Computed values

## RbLuSe2 (space group R-3m)
DFT-LDA results
computed minimum direct band gap: 2.454 eV

## rhombohedral Mn (space group R-3m), -1% (0001) biaxial strain
r2SCAN meta-GGA results
strain perpendicular to the (0001) plane: 0.621 %